We ran r2SCAN on Pt8Mn (I4/mmm, no. 139) and found that its largest atomic moment is 4.06 μB, its magnetisation is 0.48 T, its size of the spin polarisation at Fermi level is 12 % and its lead of parallel spins over the best other order is 14 meV per magnetic atom.